Calculated properties

Task: estimate the r²SCAN+rVV10 result for a free-standing (011) film of 8 cation layers cut from polar orthorhombic (Pca21) HfO2 (polar axis c, at -3% biaxial strain, with 1 × (OH⁻ added on the positive face and H⁺ added on the negative face) per 35 Å² cell) (remark: not checked against measurements; it may have no barrier to the lower form; only metastable).
Answer: bond length averaged over cation layer 7 counting inward from the face toward which the polarization points 2.116 Å and bond length averaged over cation layer 8 counting inward from the face toward which the polarization points 2.068 Å